DFT results

Formula; Symmetry; Case; Method; Remark; Result
AlAs3Mn2; P-6m2, no. 187; at 6 GPa; r2SCAN; doubtful: the run may have ended in a false, metastable or unconverged electronic or spin state; "density of electronic states g(E) within roughly 0.2 eV on either side of the Fermi level 0.376 states/eV per atom; spin polarization P close to the Fermi level 22.64 %; largest on-site spin moment 3.292 μB"
O9Ta2Te2; Fdd2, no. 43; -; r2SCAN; doubtful; hole effective mass (harmonic mean over directions) 1.382 m₀
AlBi2O6Ru; C2/m, no. 12; at 3 GPa; r2SCAN; -; cell volume per atom 11.7 A^3/atom
ordered Mg0.25Cd0.5Zn0.25S; Pm, no. 6; -; PBEsol; -; ΔEf -0.87 eV atom⁻¹
CoNi2Si6; Immm, no. 71; +2% [010] uniaxial strain, lateral dimensions fixed; PET-MAD-S 1.6 (machine-learned potential); -; "total energy per atom referenced to zero strain 3.489 meV atom⁻¹; tension-positive uniaxial stress 4.181 GPa"
VRh2Sn; I4/mmm; +1% biaxial strain in the (001) plane; r2SCAN; -; calculated energy band gap 0.00 eV
S3Se3Sn2Ti; P3m1, no. 156; (0001) biaxial strain, ε∥ = -2.25%, ε⊥ = 0; HSE06; -; calculated Eg (direct) 0.942 eV
C15b Laves phase Cu4MgSn; -; -1% [110] uniaxial strain; r2SCAN; -; "ρ 7.756 g/cm3; average distance from each atom to its closest neighbor 2.593 angstrom; shortest Sn nearest-neighbour distance 2.879 angstrom; longest Sn–neighbour distance in the first coordination sphere 3.030 angstrom; mean ε_trans 0.261 %"